First-principles data

When the hydrogen–boron complex (H_i–B_In) in indium monophosphide (InP) (charge +1, atom: P with 1 H at 1.42 Å and 3 In at 2.56 Å, 1.4 Å from the defect) is calculated with PBEsol ΔSCF on r2SCAN geometries (remark: such values missed their lab check, which had only other elements; one k-point can split like atoms by about 0.3 eV), the core-level P 2p binding-energy shift (relative to the perfect crystal) is 0.55 eV.